Calculations on chlorine incorporated in place of oxygen in an amorphous oxide of In, Ga and Zn in the atomic ratio 1:3:6 (averaged over sites) with r²SCAN (remark: a learned potential made the glass; not checked against measurements) yield an energy change on filling the oxygen vacancy from ½Cl2 (charge 0 before and +1 after, Fermi level at the conduction band edge, negative if favourable) of -2.20 eV and an energy change on filling the oxygen vacancy from ½Cl2 (charge +2 before and +1 after, Fermi level at the conduction band edge, negative if favourable) of -2.29 eV.
Calculations on MoOCl4 adsorbed on bare Cu(100) (1.01 nm² cell) with transition-state theory on r2SCAN+rVV10 (remark: a structure isn't fully relaxed) yield an Arrhenius activation energy E_a,des for desorption of the intact molecule, T = 250 °C of 3.55 eV, a log10 of the pre-exponential for desorption of the adsorbed molecule without reaction, in s⁻¹, at 250 °C of 17.4, a log10[k_des,mol (s⁻¹)] at 150 °C of -24.9, a log10[k_des,mol (s⁻¹)] at 250 °C of -16.8, a log10[k_des,mol (s⁻¹)] at 350 °C of -11.3 and a log10[k_des,mol (s⁻¹)] at 450 °C of -7.4.
Calculations on titanium-doped ZrO2 in the polar Pca2_1 phase, Ti on 12.5% of cation sites (stress-free, single Zr28Ti4O64 special quasirandom structure, lowest-barrier path found without constraints for polarization reversal in 32 formula units) with LDA (remark: not checked against measurements) yield a transition-state energy for polarization switching, relative to the initial polar state of 24.8 meV per formula unit.
With HSE06 (partly with r2SCAN force constants) + T-matrix and Boltzmann transport, we obtain for Ta on Al's site in zinc-blende AlAs in F-43m (neutral, 2 unpaired electrons, 1e20 defects/cm³, 300 K, relaxation-time approximation) (remark: the same calculation in r2SCAN missed its lab check; leaves out scattering by the defect's spin or reorientation) a frequency up to which the spectral thermal conductivity integrates to 50% of κ_lat of 2.7 THz and a MFP at the 50% point of the phonon thermal conductivity accumulation function of 100 nm.
With LC-ωPBE, we obtain for an N(Si)2 dangling-bond defect near the Si(001)/Si3N4 interface (3.3 Å into the amorphous Si3N4 from interface 1, total charge 0, reaction: N• + H2 → N-H + H) (remark: one path at one site in one model; the bonds that change differ from those named; an end point may not be fully relaxed; the path dips below its end; not checked against measurements) a ΔE_FS vs. DB⁰ + H2(g) of 0.04 eV.
Calculations on the originally adsorbate-free (101) facet of anatase TiO2 after an uptake of 0.9 HCl per nm² (1.16 nm² surface cell) with r2SCAN+rVV10 (remark: from a provisional projection) yield a Cl-Ti ICOHP (avg.), added Cl attached to 1 Ti of -4.01 eV and a mean ICOBI per Cl–Ti bond, added Cl with 1 Ti neighbors of 0.81.
With PBEsol on HSE06 geometries, we obtain for a defect pair of a single vacancy and substitutional tellurium (V_Si–Te_Si) in diamond cubic elemental silicon in No. 227 (charge +1, spin 1/2, about Cs symmetry, nucleus: Si with 4 Si at 2.35 to 2.36 Å, 3.83 Å from the atom with the most spin, mean of 2 alike) a Voronoi atomic spin population ρ of 0.036 electrons.
With r2SCAN+rVV10, we obtain for a regular In-O bond near the interface of amorphous Al2O3 on amorphous InGaZn4O7 (2.0 Å into the amorphous InGaZn4O7 from interface 2, total charge 0, reaction: In-O + H2O → In-OH + H-O) (remark: one path at one site in one model; more than one step, with one saddle converged; not checked against measurements) a transition-state energy, E_TS, with the bare neutral site and H2O in the gas phase as the energy zero of 0.55 eV.
With harmonic transition-state theory on RPBE//rev-vdW-DF2, we obtain for the surface reaction AlH(CH3)2F* + TiF3* → Al(CH3)2F* + TiHF3* on the Al-terminated γ-TiAl(110) surface (remark: may include the slab's own magnetism; a lower minimum lies just before the saddle) a log₁₀(k_1/s⁻¹), forward step, per site with θ = 1 for each adsorbed reactant, T = 200 °C of 8.5, a log₁₀(k_1/s⁻¹), forward step, per site with θ = 1 for each adsorbed reactant, T = 300 °C of 9.0 and a log₁₀(k_1/s⁻¹), forward step, per site with θ = 1 for each adsorbed reactant, T = 400 °C of 9.3.
With LAK ΔSCF on r2SCAN geometries, we obtain for an O atom (of a hydroxyl; neighbours Zn at 1.98 Å (which has 4 O), Zn at 2.05 Å (4 O), Zn at 2.06 Å (4 O); H at 0.989 Å; 0.99 Å from the defect) at interstitial H (charge +1; as a hydroxyl; nearest metals Zn at 2.3 Å, Zn at 2.4 Å, Zn at 2.8 Å, In at 2.9 Å and Zn at 2.9 Å) in amorphous mixed oxide of indium, gallium and zinc in the atomic proportions 4:2:3 (remark: a learned potential made the glass; without the cell's charged background, about 0.2 eV higher per unit of positive charge) a ΔBE(O 1s) relative to the O mean in the defect-free film of 1.51 eV.
Calculations on the reaction WF6 → WF5* + F* at a full inhibitor layer of aniline (bound by aniline + OH* → C6H6N* + H2O; 4.5 per nm²) on OH-terminated amorphous Al2O3 (7.2 OH nm⁻²) (1.11 nm² surface unit cell, gas-phase pressure of 10 Pa) with transition-state theory on HSE06-D3(BJ)//r2SCAN+rVV10 (remark: not checked against measurements; a higher saddle may lie on the way; one patch of a glass that a learned potential made; the product can fall back, so it assumes a further step that takes 1 s; the slab has a lower form; with estimated vibrations) yield a common logarithm of the net per-site reaction rate in s⁻¹ at 250 °C, competition from other reactions ignored of -35.7, a common logarithm of the net per-site reaction rate in s⁻¹ at 400 °C, competition from other reactions ignored of -30.6 and a common logarithm of the net per-site reaction rate in s⁻¹ at 550 °C, competition from other reactions ignored of -27.4.
With ωB97X-D3(BJ), we obtain for the gas-phase ligand exchange NbF5 + SiCl4 → NbClF4 + SiCl3F a ΔS of reaction at 1 bar and 298 K of 19.2 J/(mol K) and a vibrational zero-point term in Δ_rH of 1.0 kJ/mol.
With r²SCAN, we obtain for Si on In's site next to a vacancy of In in bixbyite In2O3 in Ia-3 (charge -2, on the In site with 6 O at 2.18 Å and the In site with 6 O at 2.13 to 2.23 Å) an atoms-in-molecules (AIM) charge of one indium atom 4.5 Å from the defect's center of 1.93 e and an atoms-in-molecules (AIM) charge of one indium atom 5.0 Å from the defect's center of 1.93 e.
Calculations on an O atom (bonded to 2 In and 1 Zn; 2.86 Å from the defect) at an O vacancy (charge 0; the missing O was bonded to 1 In, 1 Ga and 2 Zn; nearest metals Ga at 1.6 Å, Zn at 1.7 Å, In at 2.4 Å, Zn at 2.6 Å and Zn at 3.3 Å) in amorphous mixed oxide of indium, gallium and zinc in the atomic proportions 1:1:4 with HSE06 on r2SCAN geometries (remark: such values missed their lab check; a learned potential made the glass) yield a ¹⁷O quadrupole coupling constant (C_Q) of 5.51 MHz.
Calculations on polar o-HfO2 co-doped on the cation sublattice with Sc (12.5%) and Ta (12.5%) (σ = 0, single SQS configuration, Hf24Sc4Ta4O64) with r2SCAN+rVV10 yield a CN_eff(Sc) of 6.6, an average bond length l_av of Sc of 2.151 Å, a CN_eff(Hf) of 6.8, an average bond length l_av of Hf of 2.128 Å, a CN_eff(Ta) of 6.6 and an average bond length l_av of Ta of 2.042 Å.
With r2SCAN + transition-state theory with r2SCAN vibrations, we obtain for yttrium monosilicide in No. 63 (0.2 at% Si above stoichiometry) (remark: this method missed its lab check on diffusion in compounds; a lower path may exist) an Arrhenius activation energy of the c-axis mass-transport diffusion coefficient of complete formula units (not a tracer coefficient) at 300 °C of 2.63 eV, a common logarithm of the c-axis net-transport diffusivity (not the tracer value) of whole formula units in cm²/s at 100 °C of -37.8, a common logarithm of the c-axis net-transport diffusivity (not the tracer value) of whole formula units in cm²/s at 300 °C of -25.4, a common logarithm of the c-axis net-transport diffusivity (not the tracer value) of whole formula units in cm²/s at 400 °C of -22.0, a D_0,c(formula unit), net transport, not tracer of 0.005 cm²/s and a c-axis activation volume for net diffusive transport of whole formula units (not tracer diffusion) of 0.17 atomic volumes.